First-principles data

Crystal & Symmetry & System & Theory & Remark & Result \\
\hline
α-Al2O3 & R-3c & Hf on Al's site next to La on Al's site, charge +2, spin 1/2, about C1 symmetry, nucleus: O with 4 Al at 1.88 to 2.23 Å and 1 O at 2.08 Å, with the most spin & PBEsol on HSE06 geometries & - & isotropic part of the ¹⁷O hyperfine tensor -33.7 MHz; A$_{dip}$(¹⁷O) (A∥ = A$_{iso}$ + 2A_dip) -64.0 MHz; ¹⁷O quadrupole coupling constant -5.53 MHz; N↑ − N↓ in the atom's Voronoi cell 0.398 electrons \\
monoclinic gallium oxide & - & interstitial carbon atom (C$_{\mathrm{i}}$), charge +1, spin 1/2, about C1 symmetry, nucleus: O with 1 C at 1.34 Å and 2 Ga at 1.93 to 2.05 Å, 1.34 Å from the atom with the most spin & r2SCAN on HSE06 geometries & this charge is never the stable one; in a test radical the isotropic part was over 25% off the all-electron value & isotropic part of the ¹⁷O hyperfine tensor -16.6 MHz; A$_{dip}$(¹⁷O) (A∥ = A$_{iso}$ + 2A_dip) -13.3 MHz \\
monoclinic hafnium oxide & P2$_1$/c, monoclinic & fluorine–scandium defect pair (FO–ScHf), charge +1, spin 1/2, on the O site with 3 Hf at a mean 2.08 Å, about C1 symmetry, nucleus: O with 3 Hf at 2.04 to 2.15 Å, 2.71 Å from the atom with the most spin & HSE06 & - & isotropic part of the ¹⁷O hyperfine tensor -8.30 MHz; A$_{dip}$(¹⁷O) (A∥ = A$_{iso}$ + 2A_dip) -9.10 MHz; ¹⁷O quadrupole coupling constant 0.84 MHz; EFG asymmetry parameter η 0.74; N↑ − N↓ in the atom's Voronoi cell 0.052 electrons; site-projected net spin of s character (PAW sphere) 0.001 electrons \\
monoclinic zirconia & P2$_1$/c, monoclinic & hafnium–oxygen defect pair (Hf$_{\mathrm{Zr}}$–O$_{\mathrm{i}}$), charge -1, spin 1/2, about C1 symmetry, nucleus: O with 2 O at 2.04 to 2.33 Å and 3 Zr at 2.11 to 2.35 Å, part of the defect and with the most spin & HSE06 & this charge is never the stable one & isotropic part of the ¹⁷O hyperfine tensor -56.3 MHz; A$_{dip}$(¹⁷O) (A∥ = A$_{iso}$ + 2A_dip) -97.3 MHz; ¹⁷O quadrupole coupling constant -8.68 MHz; EFG asymmetry parameter η 0.25; N↑ − N↓ in the atom's Voronoi cell 0.603 electrons; site-projected net spin of s character (PAW sphere) 0.011 electrons \\